{"formula": "LiBaGaP2", "sg": "C2/m, no. 12", "xc": "PET-OMat-S (machine-learned potential)", "bulk modulus [GPa]": 44}